Computed values

When an O atom (bonded to 1 In and 2 Ga; 3.59 Å from the defect) at interstitial H (charge -1; as a hydroxyl; nearest metals Ga at 2.4 Å, Zn at 2.6 Å, In at 2.8 Å, Ga at 3.1 Å and Zn at 3.3 Å) in amorphous InGaZnO4 is calculated with r2SCAN (remark: not checked against measurements; a learned potential made the glass; metals trap two of the electrons, and in HSE06 such forms are almost never as stable as charge +1; includes a lasting rearrangement of the glass; without the cell's charged background, about 0.2 eV higher per unit of positive charge; with the core hole its sign may differ), the O 1s binding energy shift in the initial-state approximation, relative to the O mean in the pristine film is -0.71 eV and the defect-induced initial-state shift in the O 1s binding energy of the same atom is -0.13 eV.